When CdI2-type SiS2 (P-3m1) is calculated with PET-OMat-S+D3(BJ) (machine-learned potential), the minimum optical phonon frequency ω_min at the Γ point (imaginary modes negative) is 229.4 cm⁻¹.
When NiSbO2 (C2221) (+2% uniaxial strain along [100]) is calculated with r2SCAN meta-GGA, the minimum optical phonon frequency ω_min at the Γ point (imaginary modes negative) is 54.05 cm⁻¹.